Computed values

Compound, Symmetry, System, Method, Result
(001)-oriented orthorhombic Zr-Ti-Rh compound Zr2TiRh3 surface, No. 71, 21.9 Å slab, DFT (r2SCAN), mean distance to the nearest neighbour 2.649 Å; distance between the film's outermost nuclei 19.60 Å; shortest distance between two atoms 2.568 Å
(100)-oriented orthorhombic Ba-Sr-Ag compound Ba2SrAg surface, No. 62, 4.2 Å slab, DFT (r2SCAN), mean distance to the nearest neighbour 3.419 Å; distance between the film's outermost nuclei 3.936 Å; shortest distance between two atoms 3.365 Å
(001)-oriented orthorhombic Cd2MgSSe2 surface, No. 71, 11.7 Å slab, hybrid DFT (HSE06), mean distance to the nearest neighbour 2.660 Å; distance between the film's outermost nuclei 9.907 Å; shortest distance between two atoms 2.574 Å
rhombohedral Y2Ga2Se (yttrium gallium selenide), No. 166, "(11-20) facet, 6.1 Å slab", DFT (r2SCAN), mean distance to the nearest neighbour 2.736 Å; distance between the film's outermost nuclei 4.560 Å; shortest distance between two atoms 2.473 Å
ZrTi2WN2, Amm2, "(010) surface, 10.4 Å film", DFT (r2SCAN), mean distance to the nearest neighbour 2.081 Å; distance between the film's outermost nuclei 9.421 Å; shortest distance between two atoms 2.004 Å
(001)-oriented monoclinic ScSeS surface, No. 12, 20.2 Å slab, hybrid DFT (HSE06), mean distance to the nearest neighbour 2.469 Å; distance between the film's outermost nuclei 18.27 Å; shortest distance between two atoms 2.356 Å
Ag5Se2S, Imm2, "(100) surface, 10.9 Å film", DFT (PBEsol), mean distance to the nearest neighbour 2.493 Å; distance between the film's outermost nuclei 9.502 Å; shortest distance between two atoms 2.356 Å
CaAg2In, P63/mmc, "(10-10) surface, 4.1 Å film", DFT (r2SCAN), mean distance to the nearest neighbour 2.862 Å; distance between the film's outermost nuclei 2.649 Å; shortest distance between two atoms 2.806 Å
trigonal cadmium(II) iodide, No. 164, "ultrathin sheet, layer count 4", HSE06+D3, mean distance to the nearest neighbour 3.001 Å; height between the outermost atoms 24.43 Å; mean spacing of the layers 7.004 Å
KGeNO, Pca21, "(100) surface, 8.6 Å film", hybrid DFT (HSE06), mean distance to the nearest neighbour 1.970 Å; distance between the film's outermost nuclei 7.175 Å; shortest distance between two atoms 1.700 Å
rhombohedral InAlSe3 (indium aluminum selenide), No. 160, "ultrathin sheet, thickness 1 layer", rVV10, mean distance to the nearest neighbour 2.515 Å; height between the outermost atoms 6.555 Å; lattice constant a 3.984 Å
(100)-oriented tetragonal V-Pt compound VPt7 surface, No. 139, 3.9 Å slab, DFT (r2SCAN), mean distance to the nearest neighbour 2.609 Å; distance between the film's outermost nuclei 2.208 Å; shortest distance between two atoms 2.515 Å
(11-20)-oriented rhombohedral ordered In0.2Ga0.8P0.4Sb0.6 surface, No. 160, 4.2 Å slab, DFT (r2SCAN), mean distance to the nearest neighbour 2.443 Å; distance between the film's outermost nuclei 2.898 Å; shortest distance between two atoms 2.289 Å
Sn3TeSeS4, -, ultrathin sheet, DFT (r2SCAN), mean distance to the nearest neighbour 2.621 Å; height between the outermost atoms 3.440 Å; lattice constant a 6.532 Å; lattice constant b 11.31 Å; mean distance from Se to its 3 nearest neighbours 2.716 Å; mean distance from Te to its 3 nearest neighbours 2.894 Å
hexagonal Y3PdZn3Ge2 (yttrium palladium zinc germanide), No. 189, "(10-10) facet, 5.9 Å slab", DFT (r2SCAN), mean distance to the nearest neighbour 2.725 Å; distance between the film's outermost nuclei 4.857 Å; shortest distance between two atoms 2.634 Å
Pd2AgGa, P4/mmm, "(110) surface, 8.2 Å film", DFT (r2SCAN), mean distance to the nearest neighbour 2.608 Å; distance between the film's outermost nuclei 6.612 Å; shortest distance between two atoms 2.497 Å
(110)-oriented tetragonal Ti3Hf2CN4 surface, No. 107, 4.4 Å slab, DFT (r2SCAN), mean distance to the nearest neighbour 2.087 Å; distance between the film's outermost nuclei 2.354 Å; shortest distance between two atoms 2.020 Å
(010)-oriented monoclinic ordered GeS0.4Se0.2Te0.4 surface, No. 8, 4.0 Å slab, DFT (PBEsol), mean distance to the nearest neighbour 2.518 Å; distance between the film's outermost nuclei 3.631 Å; shortest distance between two atoms 2.420 Å
(010)-oriented orthorhombic La-Y-Pt compound LaYPt2 surface, No. 38, 5.7 Å slab, DFT (r2SCAN), mean distance to the nearest neighbour 2.842 Å; distance between the film's outermost nuclei 3.763 Å; shortest distance between two atoms 2.751 Å
(101)-oriented tetragonal Ti-Ir-Pt compound Ti3Ir2Pt surface, No. 123, 11.1 Å slab, DFT (r2SCAN), mean distance to the nearest neighbour 2.593 Å; distance between the film's outermost nuclei 9.979 Å; shortest distance between two atoms 2.514 Å
HfCrRuAl, F-43m, "(110) surface, 19.8 Å film", DFT (PBEsol), mean distance to the nearest neighbour 2.658 Å; distance between the film's outermost nuclei 17.69 Å; shortest distance between two atoms 2.550 Å
monoclinic CoTi2S4 (cobalt titanium sulfide), No. 12, "(001) facet, 15.3 Å slab", DFT (r2SCAN), mean distance to the nearest neighbour 2.309 Å; distance between the film's outermost nuclei 14.83 Å; shortest distance between two atoms 2.204 Å
tetragonal Ti5Sb3 (titanium antimonide), No. 140, "(101) facet, 4.8 Å slab", DFT (r2SCAN), mean distance to the nearest neighbour 2.725 Å; distance between the film's outermost nuclei 3.218 Å; shortest distance between two atoms 2.599 Å
monoclinic InSbSTe2, No. 6, "ultrathin sheet, layer count 2", HSE06+D3, mean distance to the nearest neighbour 2.729 Å; height between the outermost atoms 17.16 Å; mean spacing of the layers 10.07 Å